DFT results

| Crystal | Symmetry | System | Method | Remark | Result |
|---|---|---|---|---|---|
| InBi3S6 | R3m, no. 160 | - | r2SCAN + spin-orbit coupling | The undoped crystal's own electrons and holes change the coefficient by 10 μV/K or more up to 10¹⁸ per cm³ at 600 K and up to 10¹⁹ at 900 K, and the second set's often at heavier doping and lower temperature too. Those values, of which some even have their sign reversed, hang on the gap, and on giving electrons and holes the same relaxation time. r2SCAN usually makes a gap too narrow. HSE06 gives these bands a gap of 0.81 eV | a-axis Seebeck coefficient αa (undoped, T = 300 K) -676 uV/K; a-axis Seebeck coefficient αa (undoped, T = 600 K) -373 uV/K; a-axis Seebeck coefficient αa (undoped, T = 900 K) -276 uV/K |
| CuSrSbTe3 | P2_1/m, no. 11 | - | r2SCAN + spin-orbit coupling | The undoped crystal's own electrons and holes change the coefficient by 10 μV/K or more up to 10¹⁹ per cm³ at 600 K and up to 10²⁰ at 900 K, and the second set's often at heavier doping and lower temperature too. Those values, of which some even have their sign reversed, hang on the gap, and on giving electrons and holes the same relaxation time. r2SCAN usually makes a gap too narrow. HSE06 gives these bands a gap of 0.89 eV | relaxation-time-normalized electrical conductivity of the undoped crystal along its most conductive axis at 300 K 0.0018 ×10¹⁸ per Ω m s; relaxation-time-normalized electrical conductivity of the undoped crystal along its most conductive axis at 600 K 0.29 ×10¹⁸ per Ω m s; relaxation-time-normalized electrical conductivity of the undoped crystal along its most conductive axis at 900 K 1.8 ×10¹⁸ per Ω m s; second-largest principal value of intrinsic σ/τ at 300 K 0.00039 ×10¹⁸ per Ω m s; second-largest principal value of intrinsic σ/τ at 600 K 0.059 ×10¹⁸ per Ω m s; second-largest principal value of intrinsic σ/τ at 900 K 0.34 ×10¹⁸ per Ω m s |
| VNbMnO6 | Cm, no. 8 | at 300 K | r2SCAN+U | - | cutoff frequency for 50% of the phonon heat transport in 100 nm grains 101 cm^-1; cutoff frequency for 90% of the phonon heat transport in 100 nm grains 498 cm^-1 |
| FeNi2SbO6 | R3, no. 146 | - | r2SCAN+U and HSE06 | - | position of the strongest infrared absorption band 421 cm^-1; highest infrared intensity among the vibrational modes 1614 km/mol; sum of IR intensities 7272 km/mol; frequency of the highest polar LO mode 713 cm^-1 |
| alpha-MgCl2 | R-3m | - | r2SCAN+rVV10 | without LO-TO splitting | highest optical phonon frequency at Γ 350 cm^-1 |
| Ba2C4O4N4 | P-1, no. 2 | - | r2SCAN | - | total (electronic + ionic) dielectric constant 8.4 |
| MgAg2GeO4 | I-4, no. 82 | - | r2SCAN | - | frequency of the highest phonon mode 786 cm^-1; zone-center wavenumber νLO of the highest longitudinal mode 786 cm^-1; first moment of the normalized phonon density of states 318 cm^-1; Debye temperature from the mean phonon frequency 611 K; width of the widest forbidden frequency range between phonon bands 196 cm^-1; zero-point energy 59.2 meV per atom |
| EuPt2 | Fd-3m | - | PBEsol | - | electron-phonon resistivity at 300 K 23.0 μΩ-cm |
| BiSe2 | C2/m, no. 12 | free carriers (electrons) | HSE06 + spin-orbit coupling | - | maximum power factor per unit relaxation time (PF/τ) for Seebeck magnitudes ≥ 100 μV/K at 300 K 2.6 ×10¹⁰ W/(m K² s); maximum power factor per unit relaxation time (PF/τ) for Seebeck magnitudes ≥ 100 μV/K at 600 K 7.0 ×10¹⁰ W/(m K² s); maximum power factor per unit relaxation time (PF/τ) for Seebeck magnitudes ≥ 100 μV/K at 900 K 24 ×10¹⁰ W/(m K² s) |
| ordered W0.25Mo0.75Se2 | P-6m2, no. 187 | - | r2SCAN+rVV10 and r2SCAN | - | frequency of the strongest Raman-active phonon 247 cm^-1; area % of the strongest Raman peak 46; Raman scattering efficiency of the most intense mode 2200 ×10⁻⁹ per cm per sr; Raman scattering efficiency integrated over the whole spectrum 4700 ×10⁻⁹ per cm per sr; ⟨ε∞⟩ 12.59 |
| TiHfBa2O6 | P4mm, no. 99 | - | r2SCAN | signs depend on the cell's orientation | SHG tensor component d31 -4.48 pm/V; SHG tensor component d33 -1.78 pm/V |
| YPb2SbO6 | C2/m, no. 12 | - | r2SCAN | has imaginary modes | clamped-ion dielectric permittivity ε(∞) 5.29; optical index n 2.30; refractive index anisotropy (Δn) 0.033; normal-incidence reflectivity from ε∞ 0.155; electronic contribution to the polarizability 20.1 Å³ per formula unit; frequency of the highest polar LO mode 686 cm^-1 |
| wolframite-type TaGaO4 | P2/c, no. 13 | holes | HSE06 + spin-orbit coupling | - | thermoelectric power (TEP) at 300 K with doping of 1e+18 per cubic centimetre 731 uV/K; thermoelectric power (TEP) at 300 K with doping of 1e+19 per cubic centimetre 533 uV/K; thermoelectric power (TEP) at 300 K with doping of 1e+20 per cubic centimetre 342 uV/K; thermoelectric power (TEP) at 300 K with doping of 1e+21 per cubic centimetre 177 uV/K |
| BaIn2 | Imma | - | r2SCAN + spin-orbit coupling | The undoped crystal's own electrons and holes change the coefficient by 10 μV/K or more up to 10²¹ per cm³ at 300 K, up to 10²¹ at 600 K and up to 10²¹ at 900 K, and the second set's often at heavier doping and lower temperature too. Those values hang on the overlap, and on giving electrons and holes the same relaxation time. r2SCAN can close a real gap. HSE06 gives these bands no gap | intrinsic σ/τ at 300 K 92 ×10¹⁸ per Ω m s; intrinsic σ/τ at 600 K 93 ×10¹⁸ per Ω m s; intrinsic σ/τ at 900 K 95 ×10¹⁸ per Ω m s |
| HfSrGe2O7 | C2, no. 5 | - | r2SCAN | signs depend on the cell's orientation | bare electronic contribution to r43 -0.28 pm/V; bare electronic contribution to r32 -0.29 pm/V; bare electronic contribution to r41 0.24 pm/V; bare electronic contribution to r52 0.24 pm/V; bare electronic contribution to r61 0.23 pm/V; bare electronic contribution to r22 0.09 pm/V |
| RhYSr3O6 | R-3c, no. 167 | Rh 3d XPS peak, reference: rhodium, in space group 225 | r2SCAN | - | binding energy relative to the valence band maximum 308.56 eV; BE shift 1.36 eV; initial-state term of the binding energy shift ΔEB -0.45 eV; screening contribution to the core-level shift 1.81 eV |